Computed values

formula  system  functional  remark  result
a-Al2O3 (7.2 OH/nm²)  bis(ethylbenzene)molybdenum adsorbed on a full inhibitor layer of bis(dimethylamino)dimethylsilane (bound by SiMe2(NMe2)2 + H* → SiC4H12N* + C2H7N; 1.8 per nm²), less one molecule per cell,, 1.11 nm² cell  transition-state theory on rev-vdW-DF2//r2SCAN+rVV10  not checked against measurements; crowded by its periodic images; one patch of a glass that a learned potential made; the slab has a lower form; with estimated vibrations  Arrhenius Ea for molecular desorption at 250 °C 1.04 eV; lg(k_des/s⁻¹), molecular desorption, T = 150 °C 6.0; lg(k_des/s⁻¹), molecular desorption, T = 250 °C 8.4; lg(k_des/s⁻¹), molecular desorption, T = 350 °C 10.0
β-Si3N4(0001) surface terminated with 6.0 Si-H and 6.0 NH groups per nm²  HfCl4 adsorbed, 1.50 nm² cell  transition-state theory on ωB97M-V//r2SCAN+rVV10  not checked against measurements  Arrhenius Ea for molecular desorption at 250 °C 0.63 eV; lg(k_des/s⁻¹), molecular desorption, T = 150 °C 8.8; lg(k_des/s⁻¹), molecular desorption, T = 250 °C 10.2; lg(k_des/s⁻¹), molecular desorption, T = 350 °C 11.2; lg(k_des/s⁻¹), molecular desorption, T = 450 °C 11.9
a-HfO2 (6.7 OH/nm²)  (cyclopentadienyl)tris(dimethylamido)hafnium adsorbed on a full inhibitor layer of butylamine (bound by BuNH2 + OH* → C4H10N* + H2O; 4.2 per nm²), less one molecule per cell,, 1.19 nm² cell  transition-state theory on ωB97M-V//r2SCAN+rVV10  not checked against measurements; one patch of a glass that a learned potential made; with estimated vibrations  Arrhenius Ea for molecular desorption at 250 °C 0.82 eV; lg(k_des/s⁻¹), molecular desorption, T = 150 °C 9.3; lg(k_des/s⁻¹), molecular desorption, T = 250 °C 11.2; lg(k_des/s⁻¹), molecular desorption, T = 350 °C 12.4
bare Mo(110)  dicarbonyl(methylcyclopentadienyl)(nitrosyl)molybdenum adsorbed on a full inhibitor layer of bis(dimethylamino)dimethylsilane (bound by SiMe2(NMe2)2 → SiC6H17N2* + ½ H2; 2.0 per nm²), 1.54 nm² cell  transition-state theory on optB88-vdW//r2SCAN+rVV10  not checked against measurements; with estimated vibrations  Arrhenius Ea for molecular desorption at 250 °C 0.75 eV; lg(k_des/s⁻¹), molecular desorption, T = 150 °C 9.0; lg(k_des/s⁻¹), molecular desorption, T = 250 °C 10.7; lg(k_des/s⁻¹), molecular desorption, T = 350 °C 11.8
AlN(0001) surface terminated by NH2 on three quarters of the top Al and by NH3 on the remaining quarter  tetraisopropoxohafnium adsorbed, 1.00 nm² cell  transition-state theory on HSE06-D3(BJ)//r2SCAN+rVV10  not checked against measurements; crowded by its periodic images; the polar slab has an unscreened field  Arrhenius Ea for molecular desorption at 250 °C 1.33 eV; lg(k_des/s⁻¹), molecular desorption, T = 150 °C 4.9; lg(k_des/s⁻¹), molecular desorption, T = 250 °C 8.0; lg(k_des/s⁻¹), molecular desorption, T = 350 °C 10.0; lg(k_des/s⁻¹), molecular desorption, T = 450 °C 11.5
bare Cu(111)  trihydrido(trimethylamine)aluminium adsorbed, 0.88 nm² cell  transition-state theory on rev-vdW-DF2//r2SCAN+rVV10  this method missed its lab check on desorption  Arrhenius Ea for molecular desorption at 250 °C 1.40 eV; lg(k_des/s⁻¹), molecular desorption, T = 150 °C 0.4; lg(k_des/s⁻¹), molecular desorption, T = 250 °C 3.6; lg(k_des/s⁻¹), molecular desorption, T = 350 °C 5.7; lg(k_des/s⁻¹), molecular desorption, T = 450 °C 7.2
(0001) surface of wurtzite CoO bearing 5.7 bridging OH groups per square nanometre, representing cobalt native oxide  H2O adsorbed on a full inhibitor layer of aniline (bound by aniline + OH* → C6H6N* + H2O; 3.6 per nm²), 1.40 nm² cell  transition-state theory on r2SCAN+rVV10  this method missed its lab check on layers' densities and losses; includes a rearrangement of the surface  Arrhenius Ea for molecular desorption at 250 °C 0.83 eV; log10(A_des / s⁻¹) for molecular desorption at 250 °C 17.1; lg(k_des/s⁻¹), molecular desorption, T = 150 °C 7.2; lg(k_des/s⁻¹), molecular desorption, T = 250 °C 9.1; lg(k_des/s⁻¹), molecular desorption, T = 350 °C 10.3; lg(k_des/s⁻¹), molecular desorption, T = 450 °C 11.2
Cu2O(100) with 5.6 bridging OH per nm² (a model of copper's native oxide)  H2O adsorbed on a full inhibitor layer of butylphosphonic acid (bound by BuPO3H2 + OH* → PC4H10O3* + H2O; 5.6 per nm²), 1.43 nm² cell  transition-state theory on r2SCAN+rVV10  this method missed its lab check on layers' densities and losses  Arrhenius Ea for molecular desorption at 250 °C 0.05 eV; log10(A_des / s⁻¹) for molecular desorption at 250 °C 13.5; lg(k_des/s⁻¹), molecular desorption, T = 150 °C 12.9; lg(k_des/s⁻¹), molecular desorption, T = 250 °C 13.0; lg(k_des/s⁻¹), molecular desorption, T = 350 °C 13.1; lg(k_des/s⁻¹), molecular desorption, T = 450 °C 13.1
clean Ru(0001)  Hf(NO3)4 adsorbed on a full inhibitor layer of butanethiol (bound by BuSH → C4H9S* + ½ H2; 5.7 per nm²), less one molecule per cell,, 1.57 nm² cell  transition-state theory on optB88-vdW//r2SCAN+rVV10  not checked against measurements; the adsorbed precursor is ionized, so this holds only at about one per cell; with estimated vibrations  Arrhenius Ea for molecular desorption at 250 °C 1.19 eV; lg(k_des/s⁻¹), molecular desorption, T = 150 °C 3.4; lg(k_des/s⁻¹), molecular desorption, T = 250 °C 6.2; lg(k_des/s⁻¹), molecular desorption, T = 350 °C 8.0
amorphous Ta2O5 with 4.7 OH per nm²  MoO2Cl2 adsorbed on a full inhibitor layer of aniline (bound by aniline + OH* → C6H6N* + H2O; 3.9 per nm²), less one molecule per cell,, 1.27 nm² cell  transition-state theory on r2SCAN+rVV10  not checked against measurements; one patch of a glass that a learned potential made; the slab has a lower form; with estimated vibrations  Arrhenius Ea for molecular desorption at 400 °C 0.63 eV; log10(A_des / s⁻¹) for molecular desorption at 400 °C 17.7; lg(k_des/s⁻¹), molecular desorption, T = 250 °C 11.6; lg(k_des/s⁻¹), molecular desorption, T = 400 °C 13.0
amorphous-like RuO2 layer on Ru(0001) with 3.8 surface OH per nm² (modelling Ru's native oxide)  tricarbonyl(trimethylenemethane)ruthenium adsorbed on a full inhibitor layer of bis(dimethylamino)dimethylsilane (bound by SiMe2(NMe2)2 + H* → SiC4H12N* + C2H7N; 1.9 per nm²), less one molecule per cell,, 1.57 nm² cell  transition-state theory on optB88-vdW//r2SCAN+rVV10  not checked against measurements; its electronic state is in doubt; one patch of a glass that a learned potential made; with estimated vibrations  Arrhenius Ea for molecular desorption at 250 °C 0.88 eV; lg(k_des/s⁻¹), molecular desorption, T = 150 °C 7.0; lg(k_des/s⁻¹), molecular desorption, T = 250 °C 9.1; lg(k_des/s⁻¹), molecular desorption, T = 350 °C 10.4
clean W(110)  (1,3-cyclohexadiene)(p-cymene)ruthenium adsorbed, 1.13 nm² cell  transition-state theory on optB88-vdW//r2SCAN+rVV10  not checked against measurements; crowded by its periodic images; the adsorbed molecule has a nearly broken bond  Arrhenius Ea for molecular desorption at 250 °C 3.98 eV; lg(k_des/s⁻¹), molecular desorption, T = 150 °C -27.2; lg(k_des/s⁻¹), molecular desorption, T = 250 °C -18.1; lg(k_des/s⁻¹), molecular desorption, T = 350 °C -11.9; lg(k_des/s⁻¹), molecular desorption, T = 450 °C -7.5
bare TiN(100)  RuO4 adsorbed on a full inhibitor layer of pivalic acid (bound by tBuCOOH → C5H9O2* + ½ H2; 3.9 per nm²), 1.78 nm² cell  transition-state theory on r2SCAN+rVV10  not checked against measurements; each molecule is taken to wait as the bound ion; its electronic state is in doubt; the adsorbed precursor is ionized, so this holds only at about one per cell; the reference layer relaxed to a lower form; with estimated vibrations  Arrhenius Ea for molecular desorption at 250 °C 0.98 eV; log10(A_des / s⁻¹) for molecular desorption at 250 °C 15.4; lg(k_des/s⁻¹), molecular desorption, T = 150 °C 3.7; lg(k_des/s⁻¹), molecular desorption, T = 250 °C 6.0; lg(k_des/s⁻¹), molecular desorption, T = 350 °C 7.5
a-SiO2 (4.1 OH/nm²)  bis(cyclopentadienyl)ruthenium adsorbed on a full inhibitor layer of bis(dimethylamino)dimethylsilane (bound by SiMe2(NMe2)2 + H* → SiC4H12N* + C2H7N; 2.1 per nm²), less one molecule per cell,, 1.45 nm² cell  transition-state theory on r2SCAN+rVV10  not checked against measurements; one patch of a glass that a learned potential made; the reference layer relaxed to a lower form; the slab has a lower form; with estimated vibrations  Arrhenius Ea for molecular desorption at 250 °C 0.58 eV; log10(A_des / s⁻¹) for molecular desorption at 250 °C 16.3; lg(k_des/s⁻¹), molecular desorption, T = 150 °C 9.4; lg(k_des/s⁻¹), molecular desorption, T = 250 °C 10.7; lg(k_des/s⁻¹), molecular desorption, T = 350 °C 11.6
bare Pt(111)  MoO2Cl2 adsorbed on a full inhibitor layer of trimethoxy(propyl)silane (bound by Si(nPr)(OMe)3 → SiC6H15O3* + ½ H2; 1.8 per nm²), less one molecule per cell,, 1.67 nm² cell  transition-state theory on r2SCAN+rVV10  not checked against measurements; with estimated vibrations  Arrhenius Ea for molecular desorption at 400 °C 1.95 eV; log10(A_des / s⁻¹) for molecular desorption at 400 °C 17.4; lg(k_des/s⁻¹), molecular desorption, T = 250 °C -1.4; lg(k_des/s⁻¹), molecular desorption, T = 400 °C 2.8; lg(k_des/s⁻¹), molecular desorption, T = 550 °C 5.4
a-TiO2 (4.1 OH/nm²)  tetrakis(dimethylamido)titanium adsorbed on a full inhibitor layer of aniline (bound by aniline + OH* → C6H6N* + H2O; 2.7 per nm²), less one molecule per cell,, 1.46 nm² cell  transition-state theory on optB88-vdW//r2SCAN+rVV10  not checked against measurements; one patch of a glass that a learned potential made; with estimated vibrations  Arrhenius Ea for molecular desorption at 250 °C 1.70 eV; lg(k_des/s⁻¹), molecular desorption, T = 150 °C 1.1; lg(k_des/s⁻¹), molecular desorption, T = 250 °C 5.0; lg(k_des/s⁻¹), molecular desorption, T = 350 °C 7.6